DFT results

As$_{Si}$-N$_{O}$ in alpha-quartz silicon(IV) oxide (charge -1, spin 1/2, about C1 symmetry, nucleus: O with 1 Si at 1.61 Å and 1 As at 1.80 Å, 1.8 Å from the atom with the most spin) was studied in DD-PBE0 on HSE06 geometries (remark: this charge is never the stable one), where its isotropic ¹⁷O HFCC equals -51.8 MHz, its ¹⁷O dipolar hyperfine coupling T (A∥ = a$_{iso}$ + 2T) equals -4.14 MHz, its e²qQ/h for ¹⁷O equals -7.35 MHz and its net unpaired spin inside the atomic Voronoi polyhedron equals 0.026 electrons.
Within DD-PBE0 on HSE06 geometries, a N$_{O}$ center in ferroelectric orthorhombic hafnium(IV) oxide (charge +2, spin 1/2, on the O site with 3 Hf at a mean 2.10 Å, about C1 symmetry, nucleus: O with 1 N at 1.39 Å and 3 Hf at 2.21 to 2.42 Å, 1.39 Å from the atom with the most spin) (remark: the electron may be partly the host's own) is found to have an isotropic ¹⁷O HFCC of -11.3 MHz, a ¹⁷O dipolar hyperfine coupling T (A∥ = a$_{iso}$ + 2T) of -24.5 MHz, an e²qQ/h for ¹⁷O of -11.2 MHz and a net unpaired spin inside the atomic Voronoi polyhedron of 0.134 electrons.
Within PBEsol on HSE06 geometries, Ge$_{Al}$-V$_{O}$ in corundum (aluminum(III) oxide) (charge 0, spin 1/2, about C1 symmetry, nucleus: O with 4 Al at 1.86 to 1.99 Å, 3.82 Å from the atom with the most spin) is found to have an isotropic ¹⁷O HFCC of -32.8 MHz, a ¹⁷O dipolar hyperfine coupling T (A∥ = a$_{iso}$ + 2T) of -3.62 MHz, an e²qQ/h for ¹⁷O of 2.25 MHz and a net unpaired spin inside the atomic Voronoi polyhedron of 0.036 electrons.